First-principles data

With HSE06 on r2SCAN geometries (VASP), we obtain for Sn solute atom at an B lattice site, coherent TB on (111), in BP (space group F-43m, No. 216) (rotation-type twin, total supercell charge +1) (remark: not checked against measurements; uncertain by about 0.005 eV from the potential step across the fault) a dopant segregation energy at the site closest to the fault plane, taken from the side of the polar fault with the lower dopant energy, negative values meaning segregation is favored of -0.140 eV. With ωB97M-V//r2SCAN+rVV10, we obtain for the reaction Si(tfac)4* + 4 H* (on O) → Si vacancy holding 4 H + Si(tfac)4(g) (tfac = trifluoroacetylacetonate) at a top Si atom (originally bonded to 4 O) on amorphous SiO2 with 1.4 free OH per nm² (1.45 nm² surface cell) (remark: not checked against measurements; a state may be metastable; another Si also takes a fifth neighbour, which the equation doesn't show; crowded by its periodic images; one patch of a glass that a learned potential made; the site is in a strained three-membered ring; the surface is metastable, as it has a lower form) an E_des(etch product) of 2.45 eV. With DD-PBE0, we obtain for Cl on O's site in amorphous In-Ga-Zn oxide (In:Ga:Zn = 3:2:1) (at an O site originally bonded to Ga at 1.88 Å, Ga at 1.89 Å, In at 2.25 Å, In at 2.29 Å) (remark: a learned potential made the glass; not checked against measurements; one site in one model; includes a lasting rearrangement of the glass) a Fermi level, counted upwards from the conduction band minimum, at which the ion takes two electrons and parts into a neutral O vacancy and a distant ion (charge +1) of 0.37 eV. Calculations on the band of the bend of GeH bonded to Ge and two Si (2 modes per cell) at the reacting site after the step Ge2H6(g) → Ge2H5* + H* (at the two atoms of one dimer (bare Ge and bare Ge)) on Si(001)-(2×1) surface terminated with hydrogen except at the reaction site (cell area 2.4 nm²) with rev-vdW-DF2 (remark: the product may have lower forms) yield a mean harmonic wavenumber weighted by IR intensity of 538 1/cm.